When Zr substituting for Pt (10-fold site) in Pt3Ge2 (space group Cmcm) (1 in 18) is calculated with MACE-MPA-0 (machine-learned potential), the substitution energy is -0.6 eV. We ran r2SCAN meta-GGA on a Hf_La center in lanthanum zinc titanate (space group P2₁/c) (on 1 of 8 sublattice sites) and found that its net spin moment of the cell is 1 μB and its largest spin moment on one atom is 0.625 μB. We ran GAM on the (100) surface of RuB2 (space group Pmmn) (18.5 Å film) and found that its density of states within about 0.2 eV of the Fermi level is 0.241 states/eV per atom. When YAsO (space group Imm2) is calculated with r2SCAN meta-GGA, the energy of formation is -2.6 eV/atom. When a (100)-oriented ordered In₀.₆Ga₀.₄As₀.₂Sb₀.₈ surface (space group Imm2) (film thickness 4.4 Å) is calculated with r2SCAN meta-GGA, the electron affinity is 3.9 eV. When Zr substituting for Al in gamma-TiAl (space group P4/mmm) (1 in 16) is calculated with DFT-LDA, the density of states within about 0.4 eV of the Fermi level is 0.941 states/eV per atom. We ran r2SCAN meta-GGA on a (112̄0)-oriented IrRhZn₄Si₂ surface (space group P6̄m2) (film thickness 10.1 Å) (remark: doubtful: the cell's symmetry or starting geometry may have kept it from a lower structure) and found that its surface energy is 1.6 J/m2. We ran vdW-DF2 on a neutral V_Cd center (site 3 of 3) in MgCd₃Zn₂O₆ (space group Pm) (supercell size: 24 atoms) and found that its computed widest gap near the Fermi level is 0.395 eV and its computed gap between filled and empty levels is 0.000 eV. When a Ni_Co center in Ta₂CrCo₃ (space group R3̄m) (on 1 of 12 sublattice sites) is calculated with mBEEF (remark: doubtful: it includes the strain energy of another functional's geometry), the substitution energy is 0.0 eV. When a (101̄0)-oriented Y₃NiCu₂Al₃ surface (space group P6̄2m) (film thickness 12.0 Å) is calculated with DFT (PBEsol), the surface energy is 1.5 J/m2. When an Ag_Cu center in Cu₂HgGeSSe₃ (space group Cm) (on 1 of 8 sublattice sites) is calculated with HISS+SOC, the computed widest gap near the Fermi level is 0.933 eV and the computed gap between filled and empty levels is 0.933 eV. When a neutral Ru vacancy (site 1 of 2) in Sr2Ru3O8 (space group C2/m) (26-atom cell, from the pure elements) is calculated with PET-OMat-S (machine-learned potential), the defect formation energy is 2.0 eV. We ran TM on a (110)-oriented YAuAgIn surface (space group F4̄3m) (film thickness 9.7 Å) and found that its density of states within about 0.2 eV of the Fermi level is 0.563 states/eV per atom. When the (100) surface of CaPd2InGa (space group P4/nmm) (6.5 Å film) is calculated with MS-B86bl, the computed band gap is 0.0 eV. We ran BEEF-vdW on a (110)-oriented In₂SbSe surface (space group P4/mmm) (film thickness 8.9 Å) (remark: doubtful) and found that its density of states within about 0.2 eV of the Fermi level is 0.263 states/eV per atom. We ran DFT (PBEsol) on a (101̄0)-oriented ordered CaMg₁.₅Zn₀.₅ surface (space group P6₃/mmc) (film thickness 10.6 Å) and found that its work function is 3.2 eV. We ran HISS on a (110)-oriented Ir₃PtAl₄ surface (space group P4/mmm) (film thickness 10.3 Å) and found that its computed band gap is 0.0 eV. We ran r2SCAN meta-GGA on Sr₂Pt₄NiGe₃ (space group P4̄m2) and found that its density of states within about 0.4 eV of the Fermi level is 0.676 states/eV per atom. When the (100) surface of SrAg2GeSi (space group I4mm) (4.4 Å film) is calculated with PET-OMat-S (machine-learned potential), the surface energy is 0.8 J/m2. We ran HSE06 hybrid DFT on BaSrSnTe3 (space group C2) and found that its volume is 39 Å³/atom. We ran MS2 on CuO (space group P42/mmc) and found that its density of states within about 0.4 eV of the Fermi level is 0.557 states/eV per atom. When the (001) surface of Mg4In3Ga2 (space group C2/m) (8.9 Å film) is calculated with HSE06 hybrid DFT (remark: doubtful: it includes the strain energy of another functional's geometry), the surface energy is 0.6 J/m2. When a (112̄0)-oriented CaHgBr₂ surface (space group R3̄m) (film thickness 10.4 Å) is calculated with HSE06 hybrid DFT (remark: doubtful: it includes the strain energy of another functional's geometry), the surface energy is 0.2 J/m2. We ran r2SCAN meta-GGA on a vanadium-for-iron substitution (next to 2 Fe and 6 Si) in diiron silicide (space group P3̄m1) (on 1 of 24 sublattice sites) (remark: doubtful) and found that its density of states within about 0.4 eV of the Fermi level is 0.456 states/eV per atom, its spin polarisation near the Fermi level is 27.91 %, its net spin moment of the cell is 25.48 μB and its largest spin moment on one atom is 2.757 μB.